Relaxed structures from a DFT study of these cases:
- an O vacancy with added H near the interface of monoclinic HfO2(001) on amorphous SiO2
- an O vacancy near the interface of monoclinic HfO2(001) on amorphous SiO2

They can include metastable forms and reference structures, such as a clean host or a free molecule. Learned potentials proposed many of the starting structures, and made any amorphous part.

A periodic cell (HHf50O177Si39, charge -1), relaxed in r2SCAN:
267
Lattice="11.4649 0 0 0.1224 11.5557 0 0 0 26.6217" pbc="T T T"
O 3.325 11.339 0.045
O 10.69 1.677 0.055
O 0.56 4.085 0.065
O 2.854 8.649 0.064
O 7.921 8.83 0.095
O 1.151 6.746 0.185
O 6.155 4.186 0.304
O 0.566 9.326 0.507
O 7.411 0.328 0.615
O 9.676 5.292 0.576
Hf 5.615 11.471 0.671
O 5.451 7.061 0.761
Hf 9.989 9.027 0.932
Hf 3.539 6.824 0.959
H 2.891 2.605 1.128
Hf 0.946 2.264 1.192
Hf 7.771 4.528 1.228
Hf 9.152 0.82 1.328
Hf 4.769 3.267 1.466
Hf 2.425 10.144 1.509
Hf 0.16 5.599 1.585
Hf 6.825 8.027 1.679
O 1.231 0.335 1.793
O 8.349 2.719 1.764
O 3.662 4.972 1.811
O 5.874 9.775 1.883
O 10.633 7.374 1.986
O 10.15 10.724 2.341
O 5.505 1.493 2.398
O 7.767 6.21 2.458
O 0.981 3.849 2.58
O 3.328 8.416 2.553
O 10.845 1.793 2.717
O 8.632 8.711 2.709
O 3.896 11.033 2.74
O 6.366 4.068 2.836
O 1.713 6.356 2.798
O 8.187 0.596 3.256
O 10.358 5.152 3.25
O 1.272 9.78 3.279
O 3.708 2.978 3.42
O 5.921 7.633 3.515
Hf 0.231 0.057 3.62
Hf 7.181 2.312 3.674
Hf 2.64 4.685 3.719
Hf 9.518 7.005 3.691
Hf 4.857 9.404 3.724
Hf 4.01 1.098 4.041
Hf 10.903 3.374 4.125
Hf 1.796 7.993 4.108
Hf 8.694 10.344 4.062
Hf 6.349 5.736 4.176
O 1.963 0.86 4.389
O 6.681 10.082 4.447
O 8.886 3.074 4.494
O 4.355 5.489 4.484
O 11.251 7.601 4.55
O 10.565 10.583 5.022
O 5.911 1.347 5.05
O 1.342 3.659 5.127
O 8.25 5.963 5.12
O 3.669 8.291 5.154
O 11.17 1.496 5.331
O 4.393 10.764 5.337
O 6.624 3.818 5.392
O 2.08 6.105 5.412
O 8.969 8.419 5.369
O 1.385 8.993 5.93
O 8.306 11.336 5.915
O 3.631 2.008 5.975
O 10.527 4.402 5.964
O 5.989 6.623 6.076
Hf 1.617 1.767 6.28
Hf 8.512 4.083 6.33
Hf 10.874 8.646 6.326
Hf 6.309 10.995 6.282
Hf 3.954 6.393 6.369
Hf 9.93 0.443 6.687
Hf 5.35 2.779 6.714
Hf 3.131 9.683 6.732
Hf 0.795 5.084 6.779
Hf 7.735 7.377 6.783
O 2.135 11.457 7.026
O 8.989 2.26 7.126
O 4.371 4.555 7.127
O 6.743 9.156 7.101
O 11.328 6.878 7.226
O 10.9 10.305 7.632
O 6.24 1.075 7.664
O 1.681 3.377 7.726
O 8.601 5.68 7.772
O 4.03 7.989 7.768
O 0.12 1.32 7.949
O 4.802 10.552 7.925
O 7.043 3.655 7.996
O 2.466 5.951 8.042
O 9.375 8.22 8.039
O 8.846 0.104 8.514
O 2.034 9.326 8.512
O 4.332 2.474 8.572
O 11.177 4.73 8.63
O 6.695 7.063 8.696
Hf 7.933 1.896 8.893
Hf 5.689 8.832 8.931
Hf 1.105 11.135 8.864
Hf 3.339 4.234 8.97
Hf 10.25 6.535 9.063
Hf 4.729 0.622 9.276
Hf 9.4 9.862 9.344
Hf 0.185 2.914 9.37
Hf 7.125 5.229 9.426
Hf 2.513 7.579 9.445
O 2.725 0.285 9.654
O 7.415 9.553 9.731
O 9.659 2.457 9.87
O 5.116 4.928 9.854
O 0.548 7.128 9.914
O 11.276 10.145 10.195
O 6.615 0.852 10.252
O 2.047 3.19 10.312
O 8.983 5.393 10.405
O 4.447 7.753 10.396
O 0.48 1.008 10.547
O 7.348 3.31 10.535
O 5.154 10.247 10.507
O 2.844 5.614 10.639
O 9.708 7.92 10.745
O 4.34 1.615 11.085
O 2.122 8.853 11.114
O 8.986 10.973 11.137
O 11.272 3.885 11.267
Hf 2.335 1.22 11.524
O 6.734 6.134 11.536
Hf 9.231 3.641 11.586
Hf 4.729 5.937 11.624
Hf 7.079 10.469 11.599
Hf 0.129 8.256 11.711
Hf 6.153 2.204 11.788
Hf 10.772 11.547 11.826
Hf 3.869 9.475 11.893
Hf 1.574 4.6 12.035
Hf 8.432 7.04 12.387
O 7.555 8.775 12.387
O 3.033 11.15 12.351
O 5.024 3.86 12.48
O 1.476 6.881 12.567
O 11.022 9.844 12.704
O 9.658 1.663 12.799
O 7.224 0.674 12.878
O 2.555 2.895 12.855
O 4.015 7.735 13.016
O 7.625 3.08 13.052
O 9.374 4.943 13.096
O 5.467 10.508 13.083
O 0.708 0.662 13.156
O 10.502 7.081 13.205
O 3.309 5.406 13.272
Si 4.018 3.107 13.541
O 4.794 1.6 13.62
Si 8.266 1.71 13.644
Si 2.727 6.893 13.59
O 0.502 4.792 13.675
Si 10.605 5.583 13.955
Si 5.035 0.044 14.238
O 1.6 9.813 14.269
O 8.073 6.921 14.372
Si 0.833 11.282 14.464
O 3.919 3.546 15.049
O 10.783 11.023 15.04
O 2.291 7.392 15.073
O 3.927 11.038 15.083
O 8.211 1.671 15.269
O 6.151 0.22 15.383
Si 1.599 8.786 15.539
O 8.938 9.119 15.545
O 10.396 5.355 15.555
O 1.516 0.394 15.728
Si 8.226 7.659 15.778
O 11.512 8.641 15.955
Si 10.335 9.778 15.99
Si 6.902 1.362 16.228
Si 2.903 11.106 16.315
O 6.001 2.71 16.438
O 6.771 7.814 16.45
Si 4.614 3.565 16.492
O 2.445 9.579 16.686
O 4.801 5.131 16.826
O 9.062 6.918 16.988
Si 10.258 5.84 17.091
O 3.516 2.94 17.486
O 10.211 10.35 17.478
O 3.421 0.295 17.586
O 0.185 6.519 17.563
O 7.228 0.747 17.685
O 4.572 7.672 17.7
Si 6.086 8.276 17.823
O 6.318 9.866 17.891
Si 4.207 6.108 17.98
O 2.629 5.919 18.169
O 9.982 4.704 18.264
Si 3.08 1.676 18.377
O 1.503 1.693 18.694
Si 7.038 11.062 18.711
Si 1.205 6.331 18.795
Si 10.061 10.568 19.057
O 6.656 7.657 19.228
O 4.978 5.632 19.316
O 10.738 0.353 19.449
O 8.467 10.663 19.376
O 1.355 7.697 19.618
O 3.994 1.75 19.69
Si 10.673 4.369 19.733
Si 0.383 1.452 19.848
O 0.611 5.184 19.77
O 10.742 9.337 19.858
O 5.96 11.403 19.855
O 11.01 2.816 19.978
Si 6.142 6.405 20.121
O 7.376 5.422 20.405
O 1.792 10.125 20.376
Si 0.721 8.9 20.468
Si 4.824 0.786 20.684
O 9.754 4.784 21.006
O 1.189 0.984 21.193
O 5.464 6.8 21.549
Si 2.201 11.202 21.537
O 3.803 11.507 21.496
O 5.822 1.688 21.558
Si 8.292 4.959 21.659
O 5.157 4.165 21.997
O 0.51 8.468 22.016
O 7.672 3.563 22.267
Si 6.157 2.971 22.464
Si 4.996 5.661 22.609
O 8.267 6.137 22.8
O 1.766 10.511 22.934
O 3.506 5.829 23.129
Si 0.702 9.346 23.376
O 10.718 9.882 23.836
O 5.961 5.718 23.91
O 5.857 2.458 23.973
Si 7.327 6.531 24.09
O 9.861 0.759 24.324
O 1.58 4.843 24.343
O 6.987 8.086 24.325
O 11.408 2.83 24.423
O 8.192 10.315 24.418
O 3.371 1.339 24.556
Si 3.12 5.197 24.585
O 1.25 8.418 24.581
Si 9.697 10.768 24.719
O 10.559 5.302 24.765
Si 4.565 2.371 24.949
O 0.929 0.357 25.042
O 3.916 3.843 24.992
Si 11.131 1.395 25.103
Si 0.298 4.264 25.07
Si 7.202 9.38 25.302
O 8.082 5.986 25.429
O 3.447 6.231 25.726
O 5.903 10.211 25.743
Si 2.316 0.949 25.808
Si 9.666 6.157 25.797
O 10.128 7.673 25.968
Si 1.349 8.233 26.178
O 9.886 10.717 26.34
O 5.015 1.873 26.448

A periodic cell (HHf50O177Si39, charge +3), relaxed in HSE06:
267
Lattice="11.4649 0 0 0.1224 11.5557 0 0 0 26.6217" pbc="T T T"
O 10.453 1.795 0.031
O 6.221 4.126 0.101
O 1.011 6.658 0.099
O 2.809 8.482 0.13
O 7.889 8.837 0.126
O 9.718 5.289 0.528
O 0.538 9.293 0.483
O 7.339 0.363 0.601
O 5.477 6.917 0.777
Hf 5.639 11.387 0.771
Hf 3.563 6.732 0.995
Hf 9.968 9.018 0.985
Hf 0.614 2.209 1.217
Hf 7.889 4.541 1.177
Hf 9.069 0.767 1.366
Hf 2.371 10.101 1.439
Hf 4.833 3.19 1.511
Hf 0.154 5.574 1.583
O 1.287 0.422 1.675
O 8.361 2.747 1.732
O 3.648 4.805 1.71
Hf 6.848 7.939 1.686
O 5.929 9.696 1.884
O 10.642 7.346 1.976
O 5.559 1.472 2.406
O 7.8 6.127 2.433
O 10.132 10.701 2.353
O 0.906 3.751 2.497
O 3.325 8.404 2.542
O 3.951 11.046 2.463
O 10.778 1.739 2.667
O 6.337 4.017 2.69
O 1.789 6.264 2.722
O 8.632 8.649 2.711
O 3.459 2.753 3.026
O 8.155 0.569 3.241
O 10.364 5.123 3.219
O 1.274 9.772 3.17
O 5.908 7.568 3.482
Hf 0.357 11.553 3.637
Hf 7.185 2.293 3.704
Hf 2.632 4.593 3.678
Hf 9.546 6.98 3.728
Hf 4.866 9.344 3.695
Hf 3.99 1.027 4.011
Hf 1.819 7.951 4.112
Hf 8.685 10.299 4.104
Hf 10.879 3.368 4.179
Hf 6.348 5.684 4.198
O 1.972 0.738 4.362
O 4.355 5.313 4.423
O 6.68 10.028 4.431
O 8.891 3.038 4.484
O 11.284 7.565 4.528
O 5.892 1.328 5.013
O 10.582 10.583 4.998
O 1.342 3.647 5.057
O 8.253 5.947 5.096
O 3.688 8.257 5.123
O 4.381 10.749 5.222
O 11.203 1.48 5.284
O 6.641 3.787 5.321
O 2.107 6.087 5.347
O 9.011 8.403 5.351
O 3.619 2.106 5.784
O 1.4 9.012 5.843
O 10.53 4.392 5.934
O 8.308 11.309 5.891
O 5.982 6.587 6.013
Hf 1.629 1.743 6.273
Hf 10.9 8.627 6.342
Hf 6.309 10.968 6.277
Hf 8.51 4.066 6.357
Hf 3.951 6.36 6.367
Hf 9.936 0.433 6.715
Hf 5.343 2.762 6.713
Hf 3.136 9.663 6.735
Hf 0.811 5.08 6.797
Hf 7.735 7.361 6.801
O 2.2 11.471 7.015
O 9.008 2.249 7.111
O 4.409 4.546 7.118
O 6.752 9.134 7.071
O 11.365 6.873 7.213
O 6.232 1.051 7.626
O 10.915 10.284 7.604
O 1.682 3.35 7.673
O 8.604 5.655 7.748
O 4.029 7.956 7.73
O 0.136 1.289 7.917
O 4.81 10.523 7.869
O 7.045 3.626 7.96
O 2.481 5.912 8.001
O 9.389 8.192 8.014
O 8.858 0.087 8.488
O 4.281 2.424 8.478
O 2.029 9.302 8.456
O 11.197 4.718 8.59
O 6.698 7.041 8.647
Hf 7.945 1.88 8.907
Hf 5.697 8.813 8.931
Hf 1.123 11.123 8.872
Hf 3.358 4.215 8.974
Hf 10.261 6.519 9.081
Hf 4.725 0.601 9.278
Hf 0.184 2.901 9.38
Hf 9.404 9.835 9.366
Hf 7.133 5.216 9.452
Hf 2.517 7.56 9.46
O 2.735 0.261 9.649
O 7.416 9.538 9.716
O 9.666 2.448 9.859
O 5.13 4.89 9.851
O 0.559 7.1 9.911
O 6.614 0.863 10.231
O 11.286 10.158 10.174
O 2.052 3.198 10.284
O 9.009 5.368 10.37
O 4.464 7.753 10.361
O 0.501 1.009 10.537
O 7.371 3.306 10.519
O 5.162 10.248 10.48
O 2.871 5.619 10.616
O 9.728 7.919 10.723
O 4.344 1.645 11.033
O 2.141 8.835 11.078
O 8.999 10.963 11.117
O 11.283 3.879 11.244
Hf 2.352 1.231 11.531
O 6.758 6.134 11.509
Hf 9.25 3.644 11.605
Hf 4.745 5.928 11.63
Hf 7.089 10.477 11.599
Hf 0.14 8.245 11.717
Hf 6.154 2.217 11.793
Hf 10.789 11.548 11.834
Hf 3.885 9.479 11.885
Hf 1.578 4.612 12.045
O 3.036 11.143 12.312
O 7.552 8.786 12.383
O 5.043 3.88 12.482
Hf 8.435 7.062 12.462
O 1.495 6.865 12.559
O 11.038 9.838 12.682
O 9.661 1.662 12.783
O 2.582 2.913 12.849
O 7.231 0.685 12.859
O 7.644 3.079 13.033
O 4.032 7.706 12.969
O 9.373 4.963 13.118
O 5.465 10.536 13.065
O 0.72 0.658 13.159
O 10.514 7.081 13.195
O 3.318 5.393 13.267
O 4.809 1.627 13.584
Si 8.275 1.71 13.642
Si 4.034 3.146 13.558
Si 2.746 6.887 13.585
O 0.489 4.783 13.655
Si 10.616 5.594 13.981
Si 5.053 0.077 14.229
O 1.62 9.832 14.27
O 8.131 7.001 14.435
Si 0.848 11.293 14.484
O 10.799 11.017 15.049
O 3.977 3.562 15.074
O 2.323 7.412 15.052
O 3.931 11.109 15.069
O 8.225 1.675 15.261
O 6.165 0.249 15.371
Si 1.641 8.806 15.538
O 10.49 5.419 15.595
O 8.98 9.15 15.728
O 1.521 0.397 15.754
Si 8.271 7.68 15.88
O 0.101 8.663 15.986
Si 10.404 9.81 16.068
Si 6.927 1.368 16.237
Si 2.927 11.126 16.317
O 6.043 2.72 16.471
Si 4.656 3.571 16.53
O 6.812 7.79 16.544
O 2.511 9.586 16.671
O 4.803 5.128 16.915
Si 10.331 5.866 17.148
O 9.096 6.891 17.056
O 3.572 2.918 17.525
O 3.435 0.282 17.614
O 10.408 10.432 17.551
O 7.249 0.724 17.685
O 0.214 6.603 17.67
O 4.62 7.662 17.81
Si 6.139 8.244 17.923
O 6.397 9.827 18.006
Si 4.224 6.106 18.071
O 10.084 4.72 18.326
O 2.643 5.966 18.281
Si 3.17 1.659 18.422
Si 7.126 11.06 18.743
O 1.621 1.693 18.853
Si 1.236 6.425 18.898
Si 10.171 10.667 19.11
O 6.699 7.604 19.331
O 4.968 5.616 19.423
O 8.578 10.72 19.392
O 10.824 0.444 19.587
O 4.113 1.706 19.727
O 1.44 7.801 19.73
Si 10.73 4.443 19.817
O 0.609 5.342 19.922
O 6.087 11.394 19.938
Si 0.47 1.536 19.965
O 10.869 9.471 19.969
O 11.152 2.916 20.106
Si 6.159 6.359 20.202
O 7.353 5.33 20.506
Si 0.82 9.006 20.559
Si 4.969 0.797 20.733
O 1.939 10.191 20.674
O 9.763 4.787 21.086
O 1.254 1.067 21.373
O 3.812 0.036 21.65
O 5.945 1.668 21.659
Si 8.308 4.931 21.737
O 5.52 6.737 21.671
Si 2.349 11.371 21.669
O 0.621 8.664 22.144
O 5.174 4.09 22.152
O 7.714 3.565 22.453
Si 6.218 2.931 22.591
Si 5.018 5.602 22.697
O 8.252 6.133 22.872
O 3.522 5.78 23.202
O 1.918 10.788 23.367
Si 0.741 9.407 23.531
O 10.84 10.037 24.025
O 5.848 2.392 24.108
O 5.955 5.654 24.052
Si 7.307 6.524 24.13
O 1.542 4.708 24.247
O 9.729 0.782 24.324
O 3.409 1.168 24.268
O 10.982 3.048 24.35
O 6.927 8.063 24.38
O 8.2 10.25 24.451
Si 3.056 5.088 24.586
O 1.323 8.421 24.628
O 10.619 5.525 24.742
Si 2.272 0.18 24.837
Si 9.646 10.801 24.805
Si 4.466 2.231 24.929
O 3.78 3.677 25.002
Si 0.212 4.348 25.012
Si 10.857 1.636 25.053
O 0.894 0.99 25.176
Si 7.165 9.361 25.332
O 8.073 5.995 25.499
O 3.366 6.043 25.801
Si 9.668 6.249 25.795
O 5.87 10.211 25.771
H 5.979 4.557 25.889
O 10.068 7.769 25.967
O 2.862 10.988 26.146
Si 1.305 8.15 26.213
O 9.836 10.785 26.419
O 4.679 1.764 26.509
O 0.554 3.985 26.596

A periodic cell (HHf50O177Si39, charge +2, net moment 1 μB), relaxed in HSE06:
267
Lattice="11.4649 0 0 0.1224 11.5557 0 0 0 26.6217" pbc="T T T"
O 7.825 8.847 0.045
O 10.306 1.882 0.128
O 3.827 11.024 0.083
O 1.187 6.742 0.16
O 6.375 4.244 0.353
O 9.716 5.355 0.469
O 0.622 9.352 0.524
O 7.317 0.264 0.605
O 5.374 7.137 0.617
Hf 3.504 6.708 0.812
Hf 10.014 9.052 1.012
Hf 5.468 0.006 1.148
Hf 0.63 2.18 1.17
Hf 7.978 4.499 1.317
Hf 9.008 0.742 1.41
Hf 5.006 3.382 1.538
Hf 2.47 10.077 1.5
Hf 0.168 5.579 1.564
Hf 6.8 7.942 1.627
O 1.371 0.413 1.677
O 3.772 4.944 1.829
O 8.339 2.649 1.892
O 5.941 9.723 1.928
O 10.679 7.365 1.988
O 7.781 6.196 2.438
O 10.158 10.711 2.387
O 5.587 1.524 2.504
O 0.941 3.739 2.466
O 3.303 8.41 2.513
O 10.838 1.719 2.689
O 8.635 8.67 2.685
O 3.998 11.05 2.714
O 1.739 6.247 2.774
O 6.438 4.027 2.903
O 3.536 2.82 3.111
O 10.314 5.086 3.149
O 1.315 9.789 3.224
O 8.111 0.508 3.288
O 5.867 7.545 3.441
Hf 0.255 0.005 3.655
Hf 2.668 4.611 3.699
Hf 9.535 6.983 3.703
Hf 7.24 2.29 3.816
Hf 4.879 9.339 3.76
Hf 3.981 1.1 4.108
Hf 1.813 7.942 4.115
Hf 8.694 10.271 4.136
Hf 10.92 3.362 4.167
Hf 6.354 5.719 4.232
O 1.975 0.773 4.415
O 4.374 5.306 4.524
O 11.274 7.558 4.54
O 6.684 9.988 4.495
O 8.947 3.01 4.556
O 10.594 10.583 5.02
O 5.891 1.33 5.099
O 1.353 3.646 5.068
O 8.264 5.953 5.108
O 3.68 8.251 5.132
O 11.202 1.486 5.315
O 4.406 10.734 5.332
O 6.691 3.778 5.434
O 2.114 6.092 5.388
O 9.011 8.401 5.357
O 3.619 2.115 5.892
O 10.556 4.426 5.916
O 1.405 8.992 5.874
O 8.315 11.314 5.918
O 5.989 6.632 6.044
Hf 1.618 1.747 6.316
Hf 6.31 10.966 6.33
Hf 8.55 4.068 6.399
Hf 3.958 6.355 6.401
Hf 10.908 8.624 6.353
Hf 9.939 0.43 6.734
Hf 5.37 2.77 6.778
Hf 0.818 5.086 6.808
Hf 7.746 7.367 6.825
Hf 3.139 9.662 6.757
O 2.19 11.463 7.043
O 6.772 9.14 7.125
O 9.029 2.253 7.162
O 4.44 4.56 7.184
O 11.372 6.876 7.239
O 10.921 10.284 7.623
O 6.245 1.049 7.688
O 1.683 3.362 7.703
O 8.613 5.666 7.769
O 4.035 7.965 7.757
O 0.142 1.293 7.945
O 4.819 10.52 7.93
O 7.069 3.621 8.026
O 2.487 5.915 8.036
O 9.396 8.196 8.029
O 8.864 0.081 8.514
O 4.302 2.432 8.543
O 2.031 9.301 8.49
O 11.182 4.709 8.599
O 6.702 7.035 8.677
Hf 7.951 1.871 8.947
Hf 1.126 11.12 8.894
Hf 3.363 4.218 9.008
Hf 5.702 8.81 8.966
Hf 10.264 6.518 9.095
Hf 4.733 0.599 9.32
Hf 0.187 2.905 9.399
Hf 9.406 9.831 9.386
Hf 7.13 5.213 9.481
Hf 2.521 7.563 9.48
O 2.738 0.26 9.675
O 7.421 9.537 9.749
O 9.676 2.433 9.892
O 5.129 4.883 9.896
O 0.565 7.089 9.935
O 11.288 10.151 10.195
O 6.62 0.855 10.279
O 2.052 3.194 10.31
O 9.005 5.367 10.389
O 4.463 7.746 10.391
O 5.169 10.24 10.523
O 0.501 1.003 10.557
O 7.377 3.296 10.563
O 2.872 5.615 10.651
O 9.73 7.92 10.727
O 4.347 1.635 11.077
O 2.143 8.83 11.107
O 9.004 10.96 11.143
O 11.285 3.881 11.257
O 6.75 6.125 11.524
Hf 2.349 1.222 11.553
Hf 9.249 3.624 11.621
Hf 7.093 10.473 11.631
Hf 4.739 5.922 11.666
Hf 0.142 8.241 11.731
Hf 6.158 2.209 11.834
Hf 3.888 9.471 11.917
Hf 10.792 11.543 11.852
Hf 1.581 4.604 12.062
O 3.042 11.138 12.338
Hf 8.423 7.043 12.449
O 7.554 8.776 12.398
O 5.041 3.873 12.524
O 1.489 6.87 12.594
O 11.049 9.834 12.7
O 9.666 1.658 12.809
O 7.24 0.675 12.895
O 2.576 2.903 12.864
O 4.033 7.697 12.998
O 7.648 3.071 13.072
O 9.364 4.963 13.097
O 5.47 10.523 13.102
O 0.73 0.659 13.169
O 10.497 7.081 13.201
O 3.308 5.39 13.3
O 4.812 1.614 13.611
Si 4.025 3.123 13.582
Si 2.743 6.887 13.616
Si 8.283 1.702 13.675
O 0.48 4.779 13.662
Si 10.602 5.588 13.961
Si 5.055 0.066 14.261
O 1.633 9.839 14.288
O 8.046 6.931 14.401
Si 0.857 11.297 14.496
O 10.802 11.018 15.04
O 3.922 3.511 15.1
O 2.335 7.426 15.082
O 3.931 11.106 15.099
O 8.236 1.665 15.294
O 6.17 0.249 15.397
O 10.42 5.386 15.553
Si 1.648 8.82 15.562
O 8.994 9.082 15.555
O 1.52 0.412 15.763
Si 8.223 7.663 15.816
O 0.103 8.668 15.986
Si 10.369 9.776 16.004
Si 6.923 1.377 16.259
Si 2.924 11.15 16.347
O 6.048 2.742 16.447
Si 4.656 3.584 16.528
O 6.785 7.89 16.491
O 2.497 9.613 16.701
O 4.81 5.16 16.822
O 9.021 6.867 17.005
Si 10.251 5.834 17.096
O 10.212 10.359 17.482
O 3.444 0.33 17.62
O 3.613 2.966 17.579
O 0.133 6.565 17.608
O 7.213 0.754 17.717
O 4.58 7.689 17.72
Si 6.089 8.289 17.877
Si 4.186 6.131 17.966
O 6.313 9.873 18.016
O 2.6 5.977 18.111
O 10.014 4.651 18.22
Si 3.146 1.7 18.442
O 1.569 1.738 18.753
Si 1.194 6.342 18.794
Si 7.06 11.088 18.773
Si 10.086 10.591 19.055
O 4.894 5.629 19.329
O 6.636 7.611 19.266
O 10.808 0.348 19.439
O 8.506 10.711 19.409
Si 10.7 4.349 19.687
O 0.638 5.156 19.741
O 1.344 7.672 19.684
O 4.036 1.736 19.781
Si 0.417 1.466 19.855
O 10.756 9.355 19.862
O 11.018 2.807 20.001
O 6.033 11.454 19.961
Si 6.093 6.349 20.117
O 7.299 5.317 20.364
Si 0.71 8.899 20.482
O 1.809 10.1 20.46
Si 4.85 0.775 20.783
O 9.756 4.806 20.926
O 1.199 0.994 21.224
Si 8.293 4.904 21.562
O 5.438 6.72 21.575
Si 2.197 11.217 21.566
O 3.802 11.482 21.566
O 5.781 1.605 21.805
O 5.267 4.093 22.113
O 0.468 8.524 22.05
O 7.777 3.49 22.227
Si 6.288 2.922 22.565
Si 5.023 5.593 22.654
O 8.243 6.098 22.691
O 1.712 10.623 23.03
O 3.519 5.626 23.189
Si 0.687 9.386 23.385
O 5.965 5.775 23.964
Si 7.364 6.548 23.973
O 10.757 9.952 23.955
O 6.161 2.558 24.166
O 1.541 4.468 24.195
O 7.062 8.126 24.16
O 9.839 0.787 24.342
O 10.743 3.192 24.442
O 4.309 0.671 24.481
Si 3.087 4.778 24.497
O 8.204 10.383 24.468
O 1.244 8.439 24.574
O 3.711 3.275 24.68
O 10.797 5.716 24.749
Si 9.708 10.804 24.799
H 1.558 1.4 24.896
Si 4.822 2.146 24.978
Si 0.2 4.399 25.017
Si 4.318 10.735 25.137
Si 10.737 1.787 25.167
Si 7.233 9.338 25.208
O 8.18 6.107 25.304
O 5.818 10.127 25.488
O 0.855 1.372 25.554
Si 9.708 6.328 25.749
O 3.4 5.618 25.812
O 10.134 7.838 26.016
Si 1.318 8.234 26.157
O 9.885 10.784 26.422
O 4.92 1.959 26.616
O 0.537 4.059 26.608
O 2.867 8.584 26.6
